L12 Ni3Fe in Pm-3m, Hf substituting for Fe, 1 in 8 by PBEsol -> density of states N(E) averaged over approximately EF ± 0.4 eV 0.830 states/eV per atom, electron spin polarization in an energy window around EF -49.92 %, net spin magnetic moment per cell 33.38 Bohr magnetons, maximum site-projected spin moment 2.927 Bohr magnetons
orthorhombic La2ScPd4Sb3 (lanthanum scandium palladium antimonide) in C222, #21, Sr_La defect, 1 out of 6 by HSE06 -> density of states N(E) averaged over approximately EF ± 0.4 eV 0.370 states/eV per atom
tetragonal Co-Ni-Al compound Co4NiAl5(110) slab in P4/mmm, #123, 8.0-Å-thick slab by SevenNet-0 (machine-learned potential) -> surface energy 1.82 J/m2
trigonal HfPtTe4 (hafnium platinum telluride) in P-3m1, #164, neutral Hf_Te defect (next to 3 Hf), 24-atom simulation cell by r²SCAN+rVV10 -> avg. 1NN radial relaxation around the defect (+ outward, − inward) -0.106 Å, maximum atomic displacement in the host lattice 0.197 Å